At the r²SCAN+U+rVV10 level, MoKH2Cl8 (P-1) shows an electron mass within layers of 2.9 m_e, an electron density of states mass of 2.8 m_e, an effective density of conduction states at 300 K of 1.2e+20 per cm³, a distance to the next conduction band of its spin of 0.10 eV, a distance to the conduction bottom of the other spin of 0.77 eV and a hole mass of 6.1 m_e.

According to r²SCAN+U, Mg3Ti9O20 (P1) has an electron density of states mass of 4.9 m_e, an effective density of conduction states at 300 K of 2.7e+20 per cm³, a distance to the next conduction band of its spin of 0.04 eV, a distance to the conduction bottom of the other spin of 0.04 eV, a hole mass of 35 m_e and a hole density of states mass of 7.8 m_e.

At the r²SCAN level, Zr3Cu4Ge4 (Immm) shows an absorption of a small sphere in water (400 to 700 nm) of 10 μm²/μm³ and an absorption of a small sphere in water (700 to 1350 nm) of 5.4 μm²/μm³.

At the r²SCAN level, Sr6Al7O16F (I-42d) shows a bulk over shear modulus of 2.06, a longitudinal sound speed of 7.05 km/s, a transverse sound speed of 3.83 km/s, a mean sound speed of 4.27 km/s, a Debye temperature of 509 K and a minimum lattice thermal conductivity of 1.3 W/(m K).

According to r²SCAN, Rb5Tc2O6 (C2/c) has a volume of 21.2 Å³/atom.

According to r²SCAN, lanthanum thorium sulfide (La2Th2S7) (Imm2) has a volume of 24.0 Å³/atom.

According to r²SCAN, intermetallic MnNi2Ir (P4/mmm) has a width of hyperbolic range of 0.00 eV and a mean interband ε2 from 800 to 2500 nm of 45.

At the r²SCAN level, intermetallic UNi4In (F-43m) shows a quadrupole coupling size (In) of 4.38 MHz and a highest NQR line (In) of 0.730 MHz.

According to r²SCAN, calcium cobalt carbide (Ca2CoC) (I-42d) has a quadrupole coupling size (Co) of 87.5 MHz, a highest NQR line (Co) of 18.8 MHz, a field gradient Vzz (C) of -4.22 ×10²¹ V/m² and a field gradient's asymmetry (C) of 0.02.

According to r²SCAN, Co7Ru (Fm-3m) has a net magnetic moment of 1.81 μB/atom.

According to r²SCAN, lanthanum gallium germanide (LaGa3Ge) (Cmcm) has a mean Bader basin volume (La) of 23.6 Å³, a mean Bader basin volume (Ga) of 19.2 Å³ and a mean Bader basin volume (Ge) of 23.7 Å³.

According to r²SCAN+U, cesium copper tin fluoride (Cs2Cu3SnF12) (P2_1/c) has a mean Bader charge (Cs) of 0.95 e, a mean Bader charge (Cu) of 1.45 e, a mean Bader charge (Sn) of 2.82 e and a mean Bader charge (F) of -0.76 e.

At the r²SCAN level, intermetallic PdAu8Zn2 (C2/m) shows an interband ε2 (0.5 eV) of 73, an interband ε2 (0.75 eV) of 36, an interband ε2 (1 eV) of 19, an interband ε2 (1.25 eV) of 9.6, an interband ε2 (1.5 eV) of 7.3 and an interband ε2 (2 eV) of 8.4.

According to r²SCAN+rVV10, CsNaPH (P3m1) has a volume of 26.8 Å³/atom.

According to r²SCAN+rVV10, C9H10O4 (P1) has a mean Bader charge (C) of 0.33 e, a mean Bader charge (H) of 0.18 e and a mean Bader charge (O) of -1.21 e.

According to r²SCAN, BaCaOsO6 (P312) has a computed least direct gap of 1.55 eV and a computed band gap with spin-orbit coupling of 1.49 eV.